Simulation summary

Crystal; Symmetry; Case; Method; Remark; Defect formation energy [eV]
YPd₅Sn; P4/mmm, #123; neutral palladium on the tin site, 28-atom supercell, referenced to the pure elements; mBEEF; doubtful: it includes the strain energy of another functional's geometry; 3.19
Mg₅CuZn₄; P4/mmm, #123; neutral zinc on the magnesium site (site 3 of 3), 40-atom supercell, referenced to the pure elements; HSE; doubtful: it includes the strain energy of another functional's geometry; -0.04
PtPd3Al3Ge; R3; neutral Pt vacancy, 32-atom cell, from the pure elements; GGA-PBEsol; -; 2.22
Zr₄GaSi; I422, #97; neutral zirconium self-interstitial, 24-atom supercell, referenced to the pure elements; r2SCAN+D3(BJ); -; 5.07
Mg₄Au₃Ga; P4/mmm, #123; neutral gallium monovacancy, 32-atom supercell, referenced to the pure elements; PET-OMat-S (machine-learned potential); -; 0.52
In₇AlAs₈; R3m, #160; neutral arsenic monovacancy (site 7 of 8), 48-atom supercell, referenced to the pure elements; r²SCAN; -; 2.92
Mg₂ScSbO₆; R3, #146; neutral oxygen monovacancy (site 2 of 2), 40-atom supercell, referenced to the pure elements; r²SCAN; -; 5.20
Ba₂CuGe₃; Fmmm, #69; neutral copper on the germanium site (site 1 of 2), 24-atom supercell, referenced to the pure elements; r²SCAN; -; 1.58
Zr₄IrGa; P4/mcc, #124; neutral gallium monovacancy, 24-atom supercell, referenced to the pure elements; r²SCAN; -; 2.55
La2Ir3Ga; R-3m; neutral La vacancy, 24-atom cell, from the pure elements; rev-vdW-DF2; doubtful: it includes the strain energy of another functional's geometry; 2.31
Mg₂IrCu₃; R-3m, #166; neutral iridium on the magnesium site, 24-atom supercell, referenced to the pure elements; GGA-PBEsol; -; 1.44
Co₂PtTe₄; Fd-3m, #227; neutral platinum monovacancy, 28-atom supercell, referenced to the pure elements; GGA-PBEsol; -; 0.58
beta1-K₂ThF₆; -; neutral potassium monovacancy, 27-atom supercell, referenced to the pure elements; GGA-PBEsol; -; 6.67
Hf₂CoCu₃Al₂; P3m1, #156; neutral hafnium monovacancy (8-fold site), 32-atom supercell, referenced to the pure elements; r²SCAN; -; 3.69
YHf₅N₆; C2/m, #12; neutral nitrogen self-interstitial, 36-atom supercell, referenced to the pure elements; r²SCAN; doubtful; 2.11
Si₁₃C; Imm2, #44; neutral silicon self-interstitial, 28-site supercell, μ_C at the C-rich limit; rMS-RPBEl; doubtful: it includes the strain energy of another functional's geometry; 1.98
KBiSe2; R3m; neutral Se vacancy (site 1 of 2), 28-atom cell, from the pure elements; HSE; doubtful: it includes the strain energy of another functional's geometry; 2.31
TiMnAl₂; P4/mmm, #123; neutral interstitial carbon, 32-atom supercell, referenced to the pure elements; GGA-PBEsol; -; -0.75
Nb₄AlB; P4/mcc, #124; neutral interstitial nitrogen, 24-atom supercell, referenced to the pure elements; OFR2; doubtful: it includes the strain energy of another functional's geometry; -1.19
BaPd3Ga4; P4/mmm; neutral Ba interstitial, 32-atom cell, from the pure elements; GGA-PBEsol; -; 2.90
Co₃Ag₂Cu₃; Cm, #8; neutral copper on the cobalt site (next to 2 Ag, 4 Co and 6 Cu), 24-atom supercell, referenced to the pure elements; GGA-PBEsol; -; -0.32
TaNi; P4/mmm; neutral Ni vacancy, 32-atom cell, Ni-rich; r²SCAN; -; 2.25
Fr₂KAgF₆; Fm-3m, #225; neutral interstitial lithium, 30-atom supercell, referenced to the pure elements; HSE; doubtful: it includes the strain energy of another functional's geometry; -6.10
TiNbNi; Ima2, #46; neutral niobium monovacancy, 24-atom supercell, referenced to the pure elements; HSE; doubtful: it includes the strain energy of another functional's geometry; 2.54